Calculated properties

Compound & System & Theory & Remark & Result \\
\hline
β-Si3N4(0001) with 6.0 NH2 and 6.0 NH per nm², after 6.0 exchanges per nm² of NH2 for Cl & one impact of a neutral 50 eV Ar atom, incident along the normal, on a line that passes 0.08 Å from H 0.7 Å above the top and 0.49 Å from N 0.1 Å below the top, slab at 0 K, depths below the host's highest atom, negative above it & r²SCAN molecular dynamics & one trajectory, not a mean & projectile–nearest-atom separation at 0.8 fs 3.68 Å; projectile–nearest-atom separation at 5 fs 3.20 Å; projectile–nearest-atom separation at 9.2 fs 2.58 Å; projectile–nearest-atom separation at 13.4 fs 1.95 Å; projectile–nearest-atom separation at 17.6 fs 1.40 Å; projectile–nearest-atom separation at 22.1 fs 1.39 Å \\
a-SiO$_{2}$ surface model carrying 1.4 free OH per square nanometre & one impact of a neutral 35 eV Ar atom, incidence: normal, impact parameters: 0.34 Å (O, 0.6 Å deep) and 1.46 Å (Si, 1.2 Å deep), slab temperature: 0 K, depth origin: topmost host atom, positive downward & r²SCAN molecular dynamics & one trajectory, not a mean; a learned potential made the glass & projectile–nearest-atom separation at 38.3 fs 1.98 Å; projectile–nearest-atom separation at 51.6 fs 2.35 Å; projectile–nearest-atom separation at 92.1 fs 3.04 Å; projectile–nearest-atom separation at 135.4 fs 2.19 Å; projectile–nearest-atom separation at 216.9 fs 2.67 Å; projectile–nearest-atom separation at 325.6 fs 2.44 Å \\